Calculated properties

Within r2SCAN, a Ga atom (bonded to 4 O; 3.28 Å from the defect) at interstitial H (charge -1; as H on metal; nearest metals Zn at 1.6 Å, Zn at 1.7 Å, In at 3.2 Å, In at 3.2 Å and Ga at 3.3 Å) in amorphous InGaZnO4 (remark: not checked against measurements; a learned potential made the glass; usually not the lowest form at this charge; without the cell's charged background, about 0.2 eV higher per unit of positive charge; with the core hole its sign may differ) is found to have a Ga 1s binding energy shift in the initial-state approximation, relative to the Ga mean in the pristine film of 0.12 eV and an initial-state Ga 1s core-level binding energy shift relative to the same atom in the defect-free structure of 0.19 eV.